compound  space group  method  shear modulus [GPa]  Young's modulus [GPa]
CaNi$_9$Si$_2$  I4$_1$/amd, #141  r²SCAN  78  203
La$_2$Ir$_2$Sn  P4/mbm, #127  r2SCAN+rVV10  35  93
AgAlSnS$_4$  P4$_3$22, #95  r²SCAN  30  79
Pd2Bi  I4/mmm  r²SCAN  21  60